With r²SCAN+rVV10, we obtain for a freestanding HfO2 membrane with (-101) faces and 16 cation layers, derived from the monoclinic P21/c polymorph (adsorbate-free) (remark: this method missed its lab check) a change from the bulk in the spacing between cation layers 1 and 2 (counted from the surface, mean of both faces) of -9.1 %, a change from the bulk in the spacing between cation layers 2 and 3 (counted from the surface, mean of both faces) of -0.8 %, a change from the bulk in the spacing between cation layers 3 and 4 (counted from the surface, mean of both faces) of 0.9 %, a change from the bulk in the spacing between cation layers 4 and 5 (counted from the surface, mean of both faces) of -0.6 %, a change from the bulk in the spacing between cation layers 5 and 6 (counted from the surface, mean of both faces) of -0.2 % and a change from the bulk in the spacing between cation layers 6 and 7 (counted from the surface, mean of both faces) of 0.0 %.

Calculations on a free-standing (101) film of 7 cation layers cut from monoclinic (P21/c) ZrO2 (bare) with r²SCAN+rVV10 (remark: this method missed its lab check) yield a change from the bulk in the spacing between cation layers 1 and 2 (counted from the surface, mean of both faces) of -26.2 %, a change from the bulk in the spacing between cation layers 2 and 3 (counted from the surface, mean of both faces) of 17.1 % and a change from the bulk in the spacing between cation layers 3 and 4 (counted from the surface, mean of both faces) of -1.8 %.